crystal & space group & method & shear modulus [GPa] & Young modulus [GPa] \\
\hline
Mn2TiTe4 & C2/m & r²SCAN & 25 & 64 \\
OsReTa$_{2}$ & Fm-3m & r²SCAN & 141 & 367 \\
Ni$_{6}$Co$_{2}$VSi$_{2}$ & Immm & GGA-PBEsol & 94 & 248 \\
BeSiN2 & Pmc21 & r²SCAN & 192 & 456 \\
Ga$_{2}$ZnSiAs$_{4}$ & I-4 & r²SCAN & 48 & 118 \\
V$_{4}$La$_{3}$O$_{12}$ & P4$_{2}$/mmc & r²SCAN & 95 & 244 \\
TaAs$_{2}$ & C2/m & r²SCAN & 106 & 255 \\
PdMn$_{3}$F$_{8}$ & R-3 & r²SCAN+U & 38 & 102 \\
Ni$_{2}$Mg$_{4}$GeO$_{8}$ & I4/mmm & r²SCAN+U & 110 & 269 \\
Cr$_{4}$Mg$_{2}$ScLiSi$_{4}$ & P4/nmm & r²SCAN & 39 & 99 \\
CuNbO3 & R3c & r²SCAN+U & 42 & 115 \\
HfFe$_{2}$CdAg$_{4}$O$_{8}$ & C2/m & r²SCAN & 31 & 86 \\
Mo$_{4}$ZnO$_{8}$ & C2 & r²SCAN+U & 31 & 86 \\
BaZrB$_{2}$O$_{6}$ & R-3c & r²SCAN+rVV10 & 35 & 94 \\
MnHfCa$_{2}$C$_{2}$N$_{2}$ & P6$_{3}$/mmc & r²SCAN & 111 & 265 \\
BiCu3Fe4O12 & Im-3 & r²SCAN+U & 98 & 254 \\
RuZrO$_{4}$ & I4$_{1}$md & r²SCAN & 87 & 231 \\
ZnMn$_{3}$NbHf & P6$_{3}$mc & r²SCAN & 84 & 200 \\
AgRb$_{3}$O & Pm-3m & r²SCAN & 10 & 24 \\
RhScB & P2/m & r²SCAN & 103 & 260 \\
InTaRu$_{2}$ & Fm-3m & r²SCAN & 124 & 319 \\
hP6-WB$_{2}$ & - & r²SCAN & 274.9 & 643 \\
Y$_{3}$HfO$_{12}$H$_{11}$ & P1 & r²SCAN+rVV10 & 35 & 93 \\
MnSiO3 & R-3 & r²SCAN+U & 85 & 224 \\